First-principles data

## Nb2Fe (I4/mmm)
GGA-PBEsol results
net magnetic moment μ: 0.2 μB per atom

## zinc vanadium selenide Zn2VSe4 (I-4)
optB88-vdW results
net magnetic moment μ: 0.1 μB per atom

## Ti2AgAu (P2/m), 2 + 2 superlattice
HISS results
net magnetic moment μ: 0.8 μB per atom

## Co-Pd compound Co5Pd (P-6m2)
mBEEF results
net magnetic moment μ: 1.5 μB per atom

## Mn-Cu-Ni compound Mn2Cu5Ni5 (Pmc21), superlattice, 2/2 stacking
r²SCAN results
net magnetic moment μ: 0.8 μB per atom

## HgCuZn6Mn2Zr2 (R3m), superlattice, 1/1 stacking
AM05 results
net magnetic moment μ: 0.2 μB per atom

## Cr-Pt compound CrPt (P4/mmm)
GGA-PBEsol results
remark: doubtful
net magnetic moment μ: 0.4 μB per atom

## HfCrCN (Pmma), superlattice, 2/2 stacking
LDA results
net magnetic moment μ: 0.4 μB per atom